Crystal & System & Method & Remark & Isotropic component of the ¹⁷⁷Hf hyperfine tensor [MHz] & Dipolar ¹⁷⁷Hf hyperfine coupling constant T (A∥ = a$_{iso}$ + 2T) [MHz] \\
\hline
monoclinic HfO$_2$ & Zr$_\text{Hf}$-Ba$_\text{Hf}$, charge -1, spin 1/2, about C1 symmetry, nucleus: Hf with 7 O at 1.98 to 2.31 Å, 2.29 Å from the atom with the most spin & PBEsol on HSE06 geometries & this charge is never the stable one; the isotropic part lacks core polarization & -15.0 & -0.42 \\